First-principles data

compound; space group; case; measured; theory; γ_surf [J/m^2]
Zn₂PdBa (11-20) surface; R3m; 4.4 Å thick film; -; DFT (r2SCAN); 0.7
Na (111) surface; Im-3m; 4.8 Å thick film; Na (bcc, Im-3m): mean surface energy 0.273 J/m² (polycrystal, ultrasonic measurement); PET-MAD-S 1.6 (machine-learned potential); 0.3
Mo₄W₅Ta (110) surface; P4/mmm; 6.7 Å thick film; -; PET-OMAD-S (machine-learned potential); 3.3
CuNiZrSi₂ (100) surface; I-4m2; 3.7 Å thick film; -; DFT (PBEsol); 2.3